Simulation summary

Formula, Symmetry, Case, Functional, Remark, CBM depth below vacuum [eV]
PdSeO₃, -, "V_Pd× center in a sheet, supercell size: 40 atoms", r2SCAN+rVV10, doubtful, 5.52
ordered PbS₀.₂₅Se₀.₂₅Te₀.₅(010) slab, "C2/m, monoclinic", d_slab = 11.0 Å, r²SCAN, -, 4.14
SrCaSi4, P-3m1, "(11-20) surface, 3.9 Å film", HSE, doubtful: this k-mesh is coarse for a metal, 3.63
FrK2NbO4, I-42m, "(100) surface, 13.0 Å film", GGA-PBEsol, -, 2.34